{"formula": "SiF3(a) → SiF2(a) + F(a) on the W(110) facet", "xc": "harmonic transition-state theory on r2SCAN+rVV10//rev-vdW-DF2", "remark": "the same calculation in rev-vdW-DF2 missed its lab check on barriers", "log10 k_f(200 °C) in s⁻¹": 6.0, "log10 k_f(300 °C) in s⁻¹": 7.2, "log10 k_f(400 °C) in s⁻¹": 8.0, "log10 k_b (s⁻¹ per site, unit coverages) at 300 °C": 9.0}
{"formula": "fluorinated ZnO(10-10) in the wurtzite structure, 11.9×10¹⁴ F/cm²", "case": "reaction Zn* + F* + Hhfac(g) → Zn(hfac)* + HF(g) at a top Zn atom (originally bonded to 4 F and 1 O), 1.34 nm^2 surface supercell", "xc": "RPBE//r2SCAN+rVV10", "remark": "not checked against measurements; the surface is metastable, as it has a lower form", "reaction energy for uptake of the ligand [eV]": 1.15}
{"formula": "clean C54-TiSi2(001)", "case": "reaction Ru(acac)2(CO)2 → Ru(acac)2(CO)* + CO* (with further changes of bonds; Ru(acac)2(CO)2 = bis(acetylacetonato)dicarbonylruthenium), simulation cell cross-section 1.57 nm²", "xc": "r2SCAN+rVV10", "remark": "the slab has a lower form", "QTAIM charge of the reacting Ti atom at the transition state [e]": 1.38, "QTAIM charge of the reacting Si atom at the transition state [e]": 0.38, "QTAIM charge of the reacting Ru atom at the transition state [e]": 0.83, "QTAIM charge of the reacting C atom at the transition state [e]": -0.17}
{"formula": "polar orthorhombic (Pca21) Hf0.5Zr0.5O2 with Fe on 6.25% of the cation sites and compensating vacancies on 1.56% of the O sites", "case": "no applied stress, one SQS realization with cell contents Hf15Zr15Fe2O63", "xc": "r2SCAN+rVV10", "CN_eff(Fe)": 5.3, "average bond length of Fe [Å]": 2.036, "CN_eff(Hf)": 6.7, "average bond length of Hf [Å]": 2.126, "CN_eff(Zr)": 6.7, "average bond length of Zr [Å]": 2.141}